We ran ωB97M-V/SMD//B3LYP-D4 on aqueous-phase Si–H scission by NH2O⁻ in the Si(SiH3)3-H cluster model of Si (associative pathway, 3 additional explicit waters, etchant concentration 1 mol/L) (remark: this method missed its lab check) and found that its electronic energy of the reactant complex relative to the separated reactants is -37.0 kJ/mol, its electronic energy of the first transition state relative to the separated reactants (Si-O forms) is -30.6 kJ/mol, its electronic energy of the intermediate relative to the separated reactants (adduct) is -47.8 kJ/mol, its electronic energy of the second transition state relative to the separated reactants (Si-H breaks and H transfer) is 24.2 kJ/mol and its electronic energy of the product complex relative to the separated reactants is -78.2 kJ/mol.

We ran a collision-limit estimate on ωB97M-V//PBE0-D3(BJ) on the gas-phase reaction Hf(NCO)(NMe2)3 → Hf(NMe2)3 + NCO (remark: not checked against measurements) and found that its log10 of an upper bound on the high-pressure rate constant in s⁻¹ (200 °C) is -42.2, its log10 of an upper bound on the high-pressure rate constant in s⁻¹ (300 °C) is -31.5 and its log10 of an upper bound on the high-pressure rate constant in s⁻¹ (400 °C) is -24.0.